DFT results

[PBEsol] SiC₇ (P4̄3m, #215): softest optical mode frequency at q = 0 (negative if unstable) = 521.8 1/cm
[SevenNet-l3i5 (machine-learned potential)] Ga₂InAlO₆ (Cm, #8): softest optical mode frequency at q = 0 (negative if unstable) = 88.04 1/cm
[EAM (force field)] Pb₃CuZr₅ (P6₃/mcm, #193), at 1 GPa (remark: doubtful: it relaxed to a cell whose proportions differ from the given one's by over 8%): softest optical mode frequency at q = 0 (negative if unstable) = -51.77 1/cm
[PBE] NbPbAsO₆ (P312, #149): softest optical mode frequency at q = 0 (negative if unstable) = -50.41 1/cm
[MACE-MPA-0 (machine-learned potential)] CoRuTa₂ (P4/mmm, #123) (remark: not the ground state): softest optical mode frequency at q = 0 (negative if unstable) = -30.06 1/cm
[PBEsol] rock-salt RbH (Fm-3m), +1.5% biaxial strain in the (001) plane, other dimensions held: softest optical mode frequency at q = 0 (negative if unstable) = 396.4 1/cm
[PET-OMat-S (machine-learned potential)] Zn₂Pb₂TeSe₃ (Fmm2, #42): softest optical mode frequency at q = 0 (negative if unstable) = 38.91 1/cm
[r²SCAN] TiN, uniaxial strain ∥ [001]: +3%: softest optical mode frequency at q = 0 (negative if unstable) = 433.3 1/cm
[r²SCAN] NbTaP₂ (Imm2, #44): softest optical mode frequency at q = 0 (negative if unstable) = 158.6 1/cm
[PET-OMAD-S (machine-learned potential)] BaPbO3 (Imma): softest optical mode frequency at q = 0 (negative if unstable) = 59.07 1/cm
[PBE] ZrTiO₄ (Cmmm, #65): softest optical mode frequency at q = 0 (negative if unstable) = -210.5 1/cm, average high-frequency dielectric constant = 6.444, orientationally averaged refractive index in the long-wavelength limit = 2.538; vs expt.: ZrTiO4 (Pbcn): refractive index 2.2 (film, at 500 nm)
[PET-OMat-S (machine-learned potential)] CoMnLaGe₂ (I4̄m2, #119) (remark: not the ground state): softest optical mode frequency at q = 0 (negative if unstable) = 102.1 1/cm
[PET-MAD-S 1.6 (machine-learned potential)] AgCaAs (P6̄2m, #189): softest optical mode frequency at q = 0 (negative if unstable) = 73.39 1/cm
[optB88-vdW] WMoSe2Te2 (P-6m2), +2.25% uniaxial strain along [1-100]: softest optical mode frequency at q = 0 (negative if unstable) = 19.60 1/cm
[LDA] SbI₃, 2D slab, ε_biax = +1.6% in plane: softest optical mode frequency at q = 0 (negative if unstable) = 26.60 1/cm
[PET-OMat-S (machine-learned potential)] Li2TaAsO6 (P4/m): softest optical mode frequency at q = 0 (negative if unstable) = -220.7 1/cm